Calculated properties

We ran r²SCAN on tetragonal FeCo₂InC in P4/mmm, No. 123 and found that its iron 3d occupation number per atom is 6.7, its EF-referenced center of mass of the occupied Fe 3d partial DOS is -2.73 eV, its cobalt 3d occupation number per atom is 7.8, its EF-referenced center of mass of the occupied Co 3d partial DOS is -2.06 eV, its indium 5s occupation number per atom is 1.2 and its EF-referenced center of mass of the occupied In 5s partial DOS is -7.04 eV.
When trigonal CrMnAlC in P3̄m1, No. 164 is calculated with r²SCAN, the resistivity–mean free path product along the worst axis is 129 ×10⁻¹⁶ Ω m² and the spin polarization P of the electric current is -31 %.
When rhombohedral Tl₂YInI₆ in R3, No. 146 is calculated with r²SCAN+rVV10, the shortest Y–I distance is 3.02 Å, the shortest In–I distance is 3.34 Å and the shortest Tl–I distance is 3.46 Å.
We ran r²SCAN on tetragonal Ta₂NbFe₃ in P4/mmm, No. 123 and found that its spectral reflectance R(λ) at 450 nm is 54 %, its spectral reflectance R(λ) at 550 nm is 53 %, its spectral reflectance R(λ) at 633 nm is 54 % and its spectral reflectance R(λ) at 650 nm is 54 %.
We ran r²SCAN+rVV10 shifted to the HSE06 gap on orthorhombic RbKAg₂Br₄ in I222, No. 23 and found that its refractive index n (λ → ∞) is 1.88, its high-frequency dielectric constant ε∞ is 3.54, its 589 nm refractive index is 1.95, its optical birefringence (λ → ∞) is 0.114, its optical birefringence at 589 nm is 0.126 and its Abbe no. is 16.
We ran r²SCAN on Sr3Sn4Sb in I4/mcm and found that its zz component of the Sn electric-field-gradient tensor in its principal axis system is 5.51 ×10²¹ V/m², its ηQ(Sn) is 0.09, its zz component of the Sb electric-field-gradient tensor in its principal axis system is 3.22 ×10²¹ V/m², its ηQ(Sb) is 0.00, its size of the Sb NMR quadrupolar coupling CQ is 42.3 MHz and its highest Sb NQR frequency is 12.7 MHz.
When triclinic C₂₆H₂₆Br₂CuN₆O₂S₂ in P1̄, No. 2 is calculated with r²SCAN+rVV10, the zz component of the Br electric-field-gradient tensor in its principal axis system is -4.01 ×10²¹ V/m², the ηQ(Br) is 0.60, the size of the Br NMR quadrupolar coupling CQ is 29.9 MHz and the highest Br NQR frequency is 15.8 MHz.
We ran r²SCAN on rhombohedral Sr₂EuSbO₆ in R3̄, No. 148 and found that its electron mass m* in the basal (ab) plane is 8.8 m_e and its electron effective mass along c is 4.8 m_e.
We ran r²SCAN on Ti3Ir in Fm-3m and found that its lightness in the CIE L*a*b* color space is 80, its CIELAB red-green coordinate a* is -2, its yellowness (b*) is 5 and its C* value in CIELAB color space is 6.
We ran r²SCAN on monoclinic Ag₆Zn₂In in C2/c, No. 15 and found that its Ag 4d projected DOS at the Fermi level (states/eV per Ag atom) is 0.039, its Zn 3d projected DOS at the Fermi level (states/eV per Zn atom) is 0.004, its In 5s projected DOS at the Fermi level (states/eV per In atom) is 0.12 and its In 5p projected DOS at the Fermi level (states/eV per In atom) is 0.42.
When tetragonal NiPdCu₂ in P4/mmm, No. 123 is calculated with r²SCAN, the unscreened Drude ħω_p is 4.91 eV, the minimum Drude plasma frequency over polarization directions is 4.35 eV, the localised surface plasmon Q factor (−ε1/ε2) for 633 nm light is 0.60, the solar absorptance αs (opaque) is 31 %, the visible light transmission (VLT) through a 10 nm film is 25 % and the hyperbolic spectral bandwidth Δ(ħω) is 0.00 eV.
When Rb2Ba2NpO6 in C2/m is calculated with r²SCAN, the shortest Np–O distance is 2.07 Å, the shortest Ba–O distance is 2.63 Å and the shortest Rb–O distance is 2.86 Å.